hydroxylated (-111) surface of monoclinic HfO<sub>2</sub> with 2.3 terminal and 2.3 bridging OH groups per nm², Hf atom (in C2H6HfN; bonded to N, and to 4 O of the surface) of the adsorbed product of the step O-H* + (O)2Hf(NMe2)2* → (O)3Hf(NMe2)* + HNMe2 (earlier: Hf(NMe2)4 binds at O-H and loses NMe2 as HNMe2, then the grafted group loses NMe2 as HNMe2 to another O-H), θ = 0.76 nm⁻² | HSE06 ΔSCF on r2SCAN+rVV10 geometries (remark: not checked against measurements; the product may have lower forms; less sure for a transition metal in a compound) | Hf 4f7/2 core-level binding energy shift relative to hafnium bonded to 4 nitrogen atoms in gas-phase tetrakis(dimethylamido)hafnium 0.01 eV